First-principles data

Q: What does r2SCAN give for the Te_Ge defect in kesterite CZGS (1 in 5)?
A: The lattice constant a is 5.338 angstrom, the cell length c is 10.65 angstrom, the mean distance between the dopant and its 4 nearest neighbours is 2.585 angstrom and the lattice volume change on a per-atom basis is 2.335 %.